According to DFT (PBEsol), a Fe dopant on a Co site (next to 4 Co and 8 Pt) in tetragonal Co₅Pt₃Pd₂ (P4/mmm) (4% Fe) has a unit-cell parameter a of 2.649 Å, a lattice parameter c of 18.35 Å, an average distance from the impurity site to the 12 nearest atoms of 2.642 Å and a lattice volume change on a per-atom basis of 0.269 %.

According to DFT (PBEsol), orthorhombic Y₂MnGa₈ (Cmmm) has a unit-cell parameter a of 5.909 Å, a b-axis lattice constant of 5.921 Å and a lattice parameter c of 11.11 Å.

At the r2SCAN meta-GGA level, a C dopant on a N site (next to 1 Hf, 4 Ti and 1 Zr) in tetragonal HfZrTi₃N₅ (I4mm) (4% C) shows a unit-cell parameter a of 3.104 Å, a lattice parameter c of 22.00 Å, an average distance from the impurity site to the 6 nearest atoms of 2.158 Å and a lattice volume change on a per-atom basis of 0.329 %.

According to r2SCAN meta-GGA, a Ni dopant on a Pt site in L12 Pt₃In (Pm3̄m) (1 in 24) has a unit-cell parameter a of 4.004 Å, an average distance from the impurity site to the 12 nearest atoms of 2.794 Å and a lattice volume change on a per-atom basis of -0.747 %.